First-principles data

orthorhombic LaOS (Cmce); GGA-PBE; bulk modulus B 86 GPa
double perovskite OsFeCa2O6 (P21/c); r2SCAN+U; density 6.16 g/cc; decomposition energy ΔE_d (compound minus competing phases) -37 meV per atom
orthorhombic manganese(II) hydroxide (P212121); r2SCAN+rVV10; ΔE_f -1.38 eV per atom; vs observed: Mn(OH)2 (P-3m1): formation enthalpy -166.2 kcal/mol (298 K)
orthorhombic IrInS3 (Pna21); HSE06; theoretical band gap 1.60 eV
monoclinic Fe4Sr3O8Cl2 (C2/m); r²SCAN; largest site-resolved magnetic moment 3.44 μ_B; J_s 0.00 T; energy gain of the FM state over the most stable alternative spin configuration -440 meV per magnetic atom
Li4O(O2) (R-3m); r²SCAN; ΔE_f -1.66 eV per atom
hexagonal Cu2Co3La (P6/mmm); r²SCAN; density 8.21 g/cc; crystal binding energy relative to isolated atoms 4.36 eV per atom; density of states at the Fermi energy 0.347 per eV per atom
hexagonal Al3RuZr2 (P63/mmc); r²SCAN; magnetic moment per atom 0.09 μB per atom
orthorhombic MnGe4Te5 (Pmn21); r²SCAN; volume per atom 29.1 A^3/atom
hexagonal Pu3Na5O12 (P-6); r²SCAN; density 6.05 g/cc; decomposition energy ΔE_d (compound minus competing phases) 62 meV per atom; crystal binding energy relative to isolated atoms 4.84 eV per atom; density of states at the Fermi energy 0.22 per eV per atom
tetragonal SrCsSb (P4/nmm); GGA-PBE; density 3.87 g/cc; crystal binding energy relative to isolated atoms 2.48 eV per atom
triclinic manganese(III) hydroxide (P1); r2SCAN+rVV10; density 3.41 g/cc; decomposition energy ΔE_d (compound minus competing phases) 29 meV per atom; crystal binding energy relative to isolated atoms 4.15 eV per atom; density of states at the Fermi energy 0.01 per eV per atom
triclinic AuPbF8 (P1), anion: F; r²SCAN; ΔE_rxn for hydrolytic decomposition yielding HF -2.38 eV per H₂O
KCoO2 (Cmcm); r2SCAN+rVV10; largest site-resolved magnetic moment 1.57 μ_B; J_s 0.00 T; energy gain of the FM state over the most stable alternative spin configuration -112 meV per magnetic atom
hexagonal Cr3BaS3 (P63/m); r²SCAN; magnetic moment per atom 0.57 μB per atom
LiPO3 (Pbcn); DD-r2SCANH; theoretical band gap 10.56 eV